melt-quenched amorphous HfO<sub>2</sub>–Al<sub>2</sub>O<sub>3</sub>–ZrO<sub>2</sub> (69.9 mol% HfO<sub>2</sub>, 22.7 mol% Al<sub>2</sub>O<sub>3</sub>, 7.4 mol% ZrO<sub>2</sub>) / DFT (r2SCAN) (remark: a learned potential made the glass) / zero-frequency dielectric constant 18.096
melt-quenched amorphous B<sub>2</sub>O<sub>3</sub>–GeO<sub>2</sub>–P<sub>2</sub>O<sub>5</sub> (44.7 mol% B<sub>2</sub>O<sub>3</sub>, 37.4 mol% GeO<sub>2</sub>, 17.9 mol% P<sub>2</sub>O<sub>5</sub>) / DFT (r2SCAN) (remark: a learned potential made the glass) / zero-frequency dielectric constant 4.467
melt-quenched amorphous Ge<sub>21</sub>Te<sub>58</sub>Se<sub>21</sub> (at.%) / DFT (r2SCAN) (remark: a learned potential made the glass) / zero-frequency dielectric constant 20.563
melt-quenched amorphous Si<sub>0.81</sub>Ca<sub>0.19</sub>O<sub>0.61</sub>N<sub>0.8</sub> / DFT (r2SCAN) (remark: a learned potential made the glass) / zero-frequency dielectric constant 8.246
melt-quenched amorphous Ga<sub>6</sub>As<sub>36</sub>Te<sub>58</sub> (at.%) / DFT (r2SCAN) (remark: a learned potential made the glass) / zero-frequency dielectric constant 28.912
melt-quenched amorphous Si<sub>0.56</sub>Al<sub>0.37</sub>Zr<sub>0.07</sub>O<sub>1.66</sub>N<sub>0.11</sub> / DFT (r2SCAN) (remark: a learned potential made the glass) / zero-frequency dielectric constant 6.485
melt-quenched amorphous Al<sub>2</sub>O<sub>3</sub>–SiO<sub>2</sub>–HfO<sub>2</sub> (31.6 mol% Al<sub>2</sub>O<sub>3</sub>, 50 mol% SiO<sub>2</sub>, 18.4 mol% HfO<sub>2</sub>) / DFT (r2SCAN) (remark: a learned potential made the glass) / zero-frequency dielectric constant 7.498
melt-quenched amorphous Si<sub>0.88</sub>La<sub>0.12</sub>O<sub>0.55</sub>N<sub>0.93</sub> / DFT (r2SCAN) (remark: a learned potential made the glass) / zero-frequency dielectric constant 9.290
melt-quenched amorphous Ge<sub>40</sub>Sb<sub>21</sub>Te<sub>39</sub> (at.%) / DFT (r2SCAN) (remark: a learned potential made the glass) / zero-frequency dielectric constant 35.443
amorphous Ge40Te31S29 / DFT (r2SCAN) (remark: a learned potential made the glass) / zero-frequency dielectric constant 17.912
melt-quenched amorphous ZnO–HfO<sub>2</sub>–SnO<sub>2</sub>–Ga<sub>2</sub>O<sub>3</sub> (50.5 mol% ZnO, 27.4 mol% HfO<sub>2</sub>, 16.8 mol% SnO<sub>2</sub>, 5.3 mol% Ga<sub>2</sub>O<sub>3</sub>) / DFT (r2SCAN) (remark: a learned potential made the glass) / zero-frequency dielectric constant 15.382
melt-quenched amorphous Ge<sub>16</sub>Se<sub>57</sub>S<sub>27</sub> (at.%) / DFT (r2SCAN) (remark: a learned potential made the glass) / zero-frequency dielectric constant 6.891